With r2SCAN+rVV10//rev-vdW-DF2, we obtain for the reaction SiHN(C(CH3)(NCH3))(CH3)* → Me-amd* + SiH* on Ru(10-11) (Me-amd: N,N'-dimethylacetamidinate) (remark: the same calculation in rev-vdW-DF2 missed its lab check) an energy barrier for the surface reaction from the adsorbed initial state of 0.38 eV.
With rev-vdW-DF2, we obtain for AlO* → Al* + O* on Mo(111) (remark: this method missed its lab check; the barrier may be too low, as DFT didn't follow the whole path) an energy barrier for the surface reaction from the adsorbed initial state of 0.73 eV.
Calculations on the reaction CHCHCHC* → CCHCHC* + H* on Rh(111) with RPBE//rev-vdW-DF2 yield an energy barrier for the surface reaction from the adsorbed initial state of 0.36 eV.
With optB88-vdW//rev-vdW-DF2, we obtain for the splitting of an adsorbed P2 molecule into 2 P adatoms on Ir(111) (remark: the same calculation in rev-vdW-DF2 missed its lab check) an energy barrier for the surface reaction from the adsorbed initial state of 0.05 eV.